Simulation summary

tetragonal In3Hf2Mg(110) slab (space group P4/mmm, no. 123), 4.4 Å film by LDA -> workfunction 4.20 eV
monoclinic Ga3TeSeS (space group Cm, no. 8), 2D form, 1 layer by r2SCAN+D3(BJ) (remark: doubtful) -> conduction band minimum below the vacuum level 3.53 eV
ScTiNi (space group Pnma), (001) surface, 11.0 Å film by HISS -> near-Fermi-level density of states (DOS, window half-width ≈ 0.2 eV) 0.535 states/eV per atom
monoclinic Cu2Ag (space group C2/m, no. 12) by HSE06 -> near-Fermi-level density of states (DOS, window half-width ≈ 0.4 eV) 0.244 states/eV per atom
trigonal Ni2PdCo (space group P3m1, no. 156) by MACE-MPA-0 (machine-learned potential) (remark: without LO-TO splitting) -> top zone-centre optical mode 267 1/cm
monoclinic InCaO2Cl (space group C2/m, no. 12) by PBEsol (remark: doubtful) -> hole conductivity effective mass (directional harmonic mean) 3.697 m_e
hexagonal HfSiC2 (space group P63mc, no. 186), Si-site B (site 2 of 2), 1 in 12 by r2SCAN -> net spin magnetization integrated over the cell 1 μ_B, maximum site-projected spin moment 0.319 μ_B
tetragonal CrTi2(101) slab (space group I4/mmm, no. 139), 5.8 Å film by LDA (remark: doubtful: it includes the strain energy of another functional's geometry) -> surface energy per unit area 2.56 J/m^2
Sb4STe5 (space group Cm), sheet, 3 layers by rVV10 (remark: doubtful) -> conduction band minimum below the vacuum level 4.53 eV
monoclinic AlGa5As2Sb4 (space group Pm, no. 6), neutral interstitial Sb, 24-atom cell, from the pure elements by r2SCAN -> formation enthalpy 3.48 eV
Ta5Ga3 (space group I4/mcm), (101) surface, 11.3 Å film by PBEsol -> workfunction 4.30 eV
tetragonal AlIr3V2(110) slab (space group P4/mmm, no. 123), 7.9 Å film by r2SCAN+SOC -> surface energy per unit area 2.92 J/m^2
HfZrSnS6 (space group R3), sheet, 1 layer by r2SCAN+D3(BJ) -> ionization energy 6.96 eV
beta-Po(10-10) slab, 8.2 Å film by N12-SX (remark: doubtful: it includes the strain energy of another functional's geometry) -> surface energy per unit area 0.10 J/m^2
K4PdAs2 (space group R-3m) by PBEsol -> near-Fermi-level density of states (DOS, window half-width ≈ 0.2 eV) 0.796 states/eV per atom
tetragonal GaNiPdMn(100) slab (space group I-4m2, no. 119), 7.6 Å film by MGGAC -> net spin moment 1.22 μB per atom
monoclinic VWMo2Se5Te3 (space group Pm, no. 6) by r2SCAN-L -> near-Fermi-level density of states (DOS, window half-width ≈ 0.4 eV) 0.419 states/eV per atom
tetragonal Al4NiPtIr2 (space group P4mm, no. 99), neutral Ni-on-Ir antisite (8-fold site), 32-atom cell by r2SCAN -> average displacement of first-nearest-neighbor atoms away from the defect site -0.050 Å, maximum host-atom displacement Δr_max 0.167 Å
rhombohedral NbZrHf2N4(11-20) slab (space group R-3m, no. 166), 6.3 Å film by LDA -> workfunction 3.08 eV
hexagonal SnCuBa (space group P-6m2, no. 187) by LDA -> near-Fermi-level density of states (DOS, window half-width ≈ 0.4 eV) 0.735 states/eV per atom
monoclinic NbBiO4(010) slab (space group C2/c, no. 15), 16.8 Å film by HSE06 -> mean nearest-neighbor separation 1.942 Å, slab thickness between the outermost nuclei 16.00 Å, minimum interatomic distance 1.780 Å
HfPd3Al2 (space group P-3m1), In substituting for Pd (next to 7 Al, 1 Hf and 6 Pd), 1 in 18 by r2SCAN+SOC -> near-Fermi-level density of states (DOS, window half-width ≈ 0.4 eV) 0.438 states/eV per atom
CrSb3Se4S4 (space group C2/m) by r2SCAN+rVV10 -> volume 23.9 Å3/atom
monoclinic Co2La2Ge2N(010) slab (space group C2/m, no. 12), 7.9 Å film by SevenNet-0 (machine-learned potential) -> surface energy per unit area 1.00 J/m^2